Simulation summary

Compound & Functional & Remark & Minimum energy thermochemically required for the reaction at 0 K [eV] \\
\hline
reaction RuBr$_2$(CO)$_4$(g) + e⁻ → RuBr$_2$(CO)$_3$⁻(g) + CO⁺(g) + e⁻ & B2GP-PLYP-D3(BJ)//ωB97X-D3(BJ) & not checked against measurements & 12.36 \\
dissociative electron capture by gaseous LaFCl$_2$ to give LaFCl⁻ and atomic chlorine & ωB97M-V//ωB97X-D3(BJ) & not checked against measurements & 4.30 \\
Cl⁻ + TiCl$_2$(OAc)⁺ ion-pair channel of gas-phase TiCl$_3$(OAc) under electron impact & B2GP-PLYP-D3(BJ)//ωB97X-D3(BJ) & not checked against measurements & 7.69 \\
gas-phase dissociative electron attachment e⁻ + Mg(OH)(OMe) → Mg(OMe) + OH⁻ & ωB97M-V//ωB97X-D3(BJ) & not checked against measurements & 2.98 \\
gas-phase ion-pair formation e⁻ + AlMe(NEt2) → Al(NEt2)⁺ + CH3⁻ + e⁻ & r2SCAN-D4//ωB97X-D3(BJ) & not checked against measurements & 9.24 \\
dissociative electron ionisation of isolated SiH$_2$(SH) (products: SiH$_2$, SH⁺, 2 e⁻) & PBE0-D3(BJ)//ωB97X-D3(BJ) & not checked against measurements & 13.42 \\
the gas-phase dissociative ionization e⁻ + ZrH3(SH) → ZrH3⁺ + SH + 2 e⁻ & ωB97M-V//ωB97X-D3(BJ) & not checked against measurements & 11.41 \\
gas-phase dissociative electron attachment e⁻ + ZrCpMe2 → ZrMe2 + Cp⁻ & PBE0-D3(BJ)//ωB97X-D3(BJ) & not checked against measurements; a ground state's spin is unsure & 2.71 \\
gas-phase electron–ScCl$_3$ collision process yielding the ScCl$_2$⁺ fragment ion, a neutral Cl atom and 2 free electrons & PBE0-D3(BJ)//ωB97X-D3(BJ) & not checked against measurements & 12.21 \\
gas-phase electron–BClBr collision process yielding the BBr⁺ fragment ion, a neutral Cl atom and 2 free electrons & CCSD(T)//ωB97X-D3(BJ) & not checked against measurements & 13.11 \\
the gas-phase dissociative ionization e⁻ + Mo(allyl)(CO)2 → Mo(CO)2⁺ + allyl + 2 e⁻ & r2SCAN-D4//ωB97X-D3(BJ) & not checked against measurements; a ground state's spin is unsure & 10.13 \\
gas-phase dissociative ionization e⁻ + Ru(allyl)Br(CO)3 → Ru(allyl)Br(CO)2⁺ + CO + 2 e⁻ & B2GP-PLYP-D3(BJ)//ωB97X-D3(BJ) & not checked against measurements & 9.81 \\